CaFe2O4-type SrY2O4, temperature: 600, mass of: Sr, mass: 137.3; Boltzmann equation in r²SCAN, with Sr's mass set to 137.3; share of the lattice thermal conductivity that is tunnelling between modes at 600 K by the Boltzmann equation in r2SCAN, with one element's mass changed 25.63 %; share of the heat-carrying phonons' scattering that is by four-phonon collisions at 600 K by the Boltzmann equation in r2SCAN, with one element's mass changed 16.4 %; free path beyond which half of the heat is carried at 600 K by the Boltzmann equation in r2SCAN, with one element's mass changed 6.4 nm; lattice thermal conductivity along a at 600 K by the Boltzmann equation in r2SCAN, with one element's mass changed 1.63 W/(m K); lattice thermal conductivity along b at 600 K by the Boltzmann equation in r2SCAN, with one element's mass changed 3.35 W/(m K); lattice thermal conductivity along c at 600 K by the Boltzmann equation in r2SCAN, with one element's mass changed 1.44 W/(m K)